First-principles data

[HSE06 hybrid DFT] Ti2AlO (#194): density of electronic states g(E) within roughly 0.2 eV on either side of the Fermi level = 0.478 states/eV per atom
[HSE06 hybrid DFT] InAlB2P4 (#25), P = 2.5 GPa: calculated E_g (direct) = 1.056 eV
[DFT (PBEsol)] MgCa2S3 (#71): polycrystalline transverse sound velocity = 3.999 km/s, Debye temperature from elastic constants = 479.9 K
[DFT (PBEsol)] wakefieldite (YVO4), ε_biax = -4.5% in the (001) plane: wavenumber of the lowest-lying optical phonon at the Brillouin zone centre (negative if imaginary) = -80.11 1/cm, average electronic part of the relative permittivity = 4.470, directionally averaged long-wavelength refractive index = 2.114, n_e − n_o = 0.197 [lab value: unstrained YVO4 (tetragonal, I41/amd): size of the birefringence 0.23 (single crystal, at 589 nm); unstrained YVO4 (zircon type, I41/amd): refractive index 1.98 (at 589 nm, synthetic)]
[DFT (PBEsol)] ZrAu2Zn (P4/mmm): density of electronic states g(E) within roughly 0.2 eV on either side of the Fermi level = 0.585 states/eV per atom, average band velocity magnitude at E_F = 6.329 10⁵ m/s, isotropic shear modulus μ (Hill approximation) = 38.55 GPa, VRH Young's modulus = 106.2 GPa, c11 = 156.4 GPa, c12 = 137.3 GPa
[r2SCAN meta-GGA] Ti3Mo3Ge2Si (#189), uniaxial [0001] strain of -1%: calculated E_gap = 0.0 eV
[DFT (PBEsol)] NaAgF2 (#11), uniaxial [100] strain of +1%: energy relative to the unstrained structure = 0.201 meV atom⁻¹, uniaxial stress σ (positive in tension) = 0.472 GPa
[r2SCAN meta-GGA] Sc2GaAl2N5 (#119), at the lattice parameters of In2GaAl2N5: wavenumber of the lowest-lying optical phonon at the Brillouin zone centre (negative if imaginary) = 103.8 1/cm, average electronic part of the relative permittivity = 5.501, directionally averaged long-wavelength refractive index = 2.345, n_e − n_o = 0.031
[r2SCAN meta-GGA] CaPdAuP2 (I-4m2): ab-plane electron-phonon resistivity at 300 K = 65.13 μΩ·cm, phonon-limited electrical resistivity ρ_c at 300 K = 40.77 μΩ·cm, electron-phonon mass enhancement parameter λ = 0.890, electron mean free path at 300 K = 3.810 nm
[r2SCAN+D3(BJ)] fcc Zn: density of electronic states g(E) within roughly 0.2 eV on either side of the Fermi level = 0.297 states/eV per atom, unscreened plasma energy averaged over polarisation directions = 11.59 eV, direction-averaged ρλ = 5.982 10⁻¹⁶ Ω m² [lab value: Zn (P63/mmc): plasma energy 10 eV]
[WC] Pd4AuIn (#12): density of electronic states g(E) within roughly 0.2 eV on either side of the Fermi level = 0.486 states/eV per atom
[DFT-LDA] Rb2NaInBr4 (#10): calculated E_gap = 2.5 eV
[SevenNet-l3i5+D3(BJ) (machine-learned potential)] LiAgCl2 (I-42d): c44 = 2.50 GPa, ν_VRH = 0.452, longitudinal sound velocity v_l (polycrystalline) = 2.998 km/s, polycrystalline transverse sound velocity = 0.892 km/s, Debye temperature from elastic constants = 107.3 K
[vdW-DF-cx] Hf4GaSi (#97) (remark: doubtful: it includes the strain energy of another functional's geometry): ΔE_f = -0.6 eV atom⁻¹
[DFT-LDA] CdPb3SSeTe2 (#8): polycrystalline transverse sound velocity = 1.649 km/s, Debye temperature from elastic constants = 177.3 K
[DFT (PBEsol)] wurtzite CdSe (P63mc), -2% biaxial strain in the (10-10) plane: energy relative to the unstrained structure = 4.822 meV atom⁻¹, half-trace of the in-plane stress tensor (compression negative) = -1.364 GPa